Simulation summary

With r²SCAN with semicore states, we obtain for an O atom (bonded to 1 In, 1 Ga and 1 Zn at 1.80 to 2.06 Å) in non-crystalline InGaZnO4 (pristine, quenched model 3) (remark: such values missed their lab check; a learned potential made the glass) a quadrupole coupling C_Q of ¹⁷O of 5.57 MHz.